Simulation summary

1. monoclinic ordered Cd<sub>0.75</sub>Zn<sub>0.25</sub>Se<sub>0.75</sub>Te<sub>0.25</sub> [#8], uniaxial [100] strain of +1.5%, laterally clamped: HSE06 lowest optical phonon frequency at Γ (imaginary shown as negative) 34.65 cm^-1
2. orthorhombic Pt<sub>3</sub>W<sub>2</sub>MoNb<sub>6</sub> [#71]: PBEsol (remark: doubtful: the cells may differ in a second way, such as a distortion that only some of them made, so their differences needn't come from the stated change) average DOS within approximately ±0.4 eV of the Fermi level 1.004 states/eV per atom, highest Γ-point phonon frequency of the simulation cell 231.2 cm^-1
3. trigonal HgAs<sub>2</sub> [#164]: PBEsol lowest optical phonon frequency at Γ (imaginary shown as negative) 60.32 cm^-1
4. monoclinic NbSrSbO<sub>6</sub> [#8]: MACE-MPA-0+D3(BJ) (machine-learned potential) (remark: without LO-TO splitting) highest phonon wavenumber at q = 0 (without LO–TO splitting) 819 cm^-1
5. monoclinic In<sub>3</sub>Hg<sub>2</sub>CdSb<sub>3</sub>S<sub>3</sub> [#8]: MACE-MPA-0 (machine-learned potential) (remark: without LO-TO splitting) highest phonon wavenumber at q = 0 (without LO–TO splitting) 263 cm^-1
6. tetragonal RuSrP [#129], biaxially strained by -2.4% in the (001) plane, cell otherwise fixed: r²SCAN average DOS within approximately ±0.2 eV of the Fermi level 0.506 states/eV per atom, strain energy E<sub>s</sub> 17.30 meV atom⁻¹, direction-averaged in-plane stress σ<sub>ip</sub> (positive for tension) -4.957 GPa
7. hexagonal YSeF [#187]: r²SCAN a 3.973 angstrom, lattice parameter c 4.008 angstrom, D<sub>calc</sub> 5.663 g/cc, average nearest-neighbour interatomic distance 2.545 angstrom, mean interatomic distance between selenium and its 12 nearest neighbouring atoms 3.046 angstrom
8. tetragonal Zn<sub>2</sub>YGe [#123], (001) in-plane biaxial strain of +0.8%: AM05 average DOS within approximately ±0.2 eV of the Fermi level 0.289 states/eV per atom, mean Fermi velocity ⟨v<sub>F</sub>⟩ 8.933 10⁵ m/s, strain energy E<sub>s</sub> 1.374 meV atom⁻¹, direction-averaged in-plane stress σ<sub>ip</sub> (positive for tension) 1.512 GPa
9. orthorhombic CuNi [#38]: HSE06 (remark: doubtful) ΔE<sub>f</sub> 0.00 eV atom⁻¹
10. CsCl-type CoSi [#221], under +4.5% shear between [001] and [110]: PET-OMat-S (machine-learned potential) lowest optical phonon frequency at Γ (imaginary shown as negative) 218.1 cm^-1
11. trigonal V<sub>3</sub>S<sub>4</sub>Se<sub>2</sub> [#156]: r2SCAN+D3(BJ) V/N 18.3 A^3/atom
12. tetragonal Ir<sub>2</sub>Nb [#139]: MACE-MPA-0 (machine-learned potential) lowest optical phonon frequency at Γ (imaginary shown as negative) 20.95 cm^-1
13. orthorhombic InLiF<sub>4</sub> [#65]: HSE12 calculated minimum direct energy gap 7.521 eV
14. trigonal WSi<sub>2</sub>C<sub>3</sub> [#156]: optB88-vdW average DOS within approximately ±0.2 eV of the Fermi level 0.276 states/eV per atom
15. rhombohedral Mg<sub>5</sub>Cd<sub>2</sub>Se<sub>7</sub> [#160]: MACE-MPA-0+D3(BJ) (machine-learned potential) (remark: without LO-TO splitting) highest phonon wavenumber at q = 0 (without LO–TO splitting) 319 cm^-1
16. rhombohedral PbPtF<sub>6</sub> [#148]: PET-MAD-S 1.6 (machine-learned potential) G<sub>VRH</sub> 7.41 GPa, aggregate Young's modulus Y (VRH) 20.00 GPa, C<sub>11</sub> 31.37 GPa, C<sub>12</sub> 16.30 GPa, C<sub>13</sub> 17.40 GPa, C<sub>33</sub> 34.64 GPa